First-principles data

ZrNiGe (P-62m) | SCAN+rVV10 | density of states within about 0.2 eV of the Fermi level: 0.473 states/eV per atom
SrPdCd4 (F-43m) | GGA-PBEsol | density of states within about 0.2 eV of the Fermi level: 0.096 states/eV per atom
1T-platinum ditelluride, +1% uniaxial strain along [11-20], other dimensions held | optB86b-vdW | density of states within about 0.2 eV of the Fermi level: 0.428 states/eV per atom | mean Fermi velocity: 5.614 10⁵ m/s | energy relative to the unstrained cell: 1.116 meV/atom | uniaxial stress, positive in tension: 1.505 GPa
CoAuBi3 (P21/m), +1% biaxial strain in the (001) plane | rev-vdW-DF2 | density of states within about 0.2 eV of the Fermi level: 0.615 states/eV per atom
MgCuZn2 (P4/mmm) | HLE17 | density of states within about 0.2 eV of the Fermi level: 0.243 states/eV per atom | mean Fermi velocity: 11.98 10⁵ m/s
Cu2ZnGeSe2Te2 (Fmm2) | LAK | density of states within about 0.2 eV of the Fermi level: 0.044 states/eV per atom
In3Al2N3As2 (R3m), at 1.5 GPa | AM05 | density of states within about 0.2 eV of the Fermi level: 0.157 states/eV per atom
La3AgN3 (P4/mmm) | HSE | density of states within about 0.2 eV of the Fermi level: 0.273 states/eV per atom
HfZrSe2Te2 (P2/m) | HSE06+D3(BJ) | density of states within about 0.2 eV of the Fermi level: 0.098 states/eV per atom
TaNbWSi6 (P2) | LDA (VWN) | density of states within about 0.2 eV of the Fermi level: 0.295 states/eV per atom
V3Cu (Cmmm), at 10 GPa | WC | density of states within about 0.2 eV of the Fermi level: 0.870 states/eV per atom | mean Fermi velocity: 3.400 10⁵ m/s
CaRuZn (Imma) | optB86b-vdW | density of states within about 0.2 eV of the Fermi level: 0.598 states/eV per atom
LiTlMoF6 (P312) | mTASK | density of states within about 0.2 eV of the Fermi level: 0.609 states/eV per atom | spin polarisation near the Fermi level: 100 % | largest spin moment on one atom: 1.888 μB
Ta4Cr3 (P6/mmm) | SCAN+rVV10 | density of states within about 0.2 eV of the Fermi level: 0.723 states/eV per atom
MoP (molybdenum monophosphide) (Cmcm) | r²SCAN | density of states within about 0.2 eV of the Fermi level: 0.554 states/eV per atom | mean Fermi velocity: 5.284 10⁵ m/s
Sr2CuZnO4 (P4/mmm), +2% biaxial strain in the (001) plane | HSE | density of states within about 0.2 eV of the Fermi level: 0.074 states/eV per atom | energy relative to the unstrained cell: 8.025 meV/atom | mean in-plane stress, positive in tension: 3.836 GPa
A15 niobium-three-tin, +0.8% uniaxial strain along [001] | DFT-LDA | density of states within about 0.2 eV of the Fermi level: 1.422 states/eV per atom
BaAgZnAs2 (I-4m2), on the lattice of BaCuZnAs2 | HSE | density of states within about 0.2 eV of the Fermi level: 0.328 states/eV per atom
VF3 (vanadium trifluoride) (Pm-3m) | r²SCAN | density of states within about 0.2 eV of the Fermi level: 0.748 states/eV per atom | mean Fermi velocity: 1.897 10⁵ m/s | spin polarisation near the Fermi level: 100 % | largest spin moment on one atom: 1.660 μB
Y2CdCu3 (P4mm) | mBEEF | density of states within about 0.2 eV of the Fermi level: 0.277 states/eV per atom
Rh2PdAl (P4/mmm), on the lattice of Rh2CuAl | optB88-vdW | density of states within about 0.2 eV of the Fermi level: 0.869 states/eV per atom | mean Fermi velocity: 3.155 10⁵ m/s
MgRh5 (P-62m), -1% biaxial strain in the (0001) plane | r²SCAN+D3(BJ) | density of states within about 0.2 eV of the Fermi level: 1.107 states/eV per atom | energy relative to the unstrained cell: 3.918 meV/atom | mean in-plane stress, positive in tension: -4.492 GPa
HfNb2WN4 (Pmm2) | WC | density of states within about 0.2 eV of the Fermi level: 0.222 states/eV per atom
Ag4CuGaAs (P4/mmm) | DFT-LDA | density of states within about 0.2 eV of the Fermi level: 0.337 states/eV per atom
TaZr2S5Se (P3m1), on the lattice of TaMo2S5Se | GGA-PBEsol | density of states within about 0.2 eV of the Fermi level: 0.577 states/eV per atom
Sc2C (P-3m1) | r²SCAN+D3(BJ)-ATM | density of states within about 0.2 eV of the Fermi level: 0.760 states/eV per atom | mean Fermi velocity: 2.197 10⁵ m/s
CuNb2Sb3 (P-4m2), +1.5% uniaxial strain along [001], other dimensions held | MN12-SX | density of states within about 0.2 eV of the Fermi level: 0.401 states/eV per atom
rhombohedral Bi (R-3m), +3% uniaxial strain along [1-100], other dimensions held | GGA-PBEsol | density of states within about 0.2 eV of the Fermi level: 0.102 states/eV per atom | energy relative to the unstrained cell: 7.146 meV/atom | uniaxial stress, positive in tension: 2.157 GPa
Zr6WPt (I4/mmm), -0.8% uniaxial strain along [110] | r²SCAN+SOC | density of states within about 0.2 eV of the Fermi level: 1.031 states/eV per atom | energy relative to the unstrained cell: 0.603 meV/atom | uniaxial stress, positive in tension: -1.131 GPa
VTaCN (P-6m2) | r²SCAN | density of states within about 0.2 eV of the Fermi level: 0.524 states/eV per atom | mean Fermi velocity: 4.611 10⁵ m/s | Drude plasma energy (mean over directions): 5.333 eV | Drude plasma energy (in the basal plane): 4.521 eV | Drude plasma energy (along c): 6.667 eV | resistivity times mean free path, ρλ (mean over directions): 8.392 10⁻¹⁶ Ω m²
Mg2RuIn (Imm2) | GGA-PBEsol | density of states within about 0.2 eV of the Fermi level: 0.337 states/eV per atom | mean Fermi velocity: 4.141 10⁵ m/s | shear modulus (Hill average): 45.64 GPa | Young's modulus (Hill average): 116.7 GPa | Drude plasma energy (mean over directions): 3.252 eV | resistivity times mean free path, ρλ (mean over directions): 23.78 10⁻¹⁶ Ω m²
MnSi2 (I4/mcm) | OFR2 | density of states within about 0.2 eV of the Fermi level: 0.565 states/eV per atom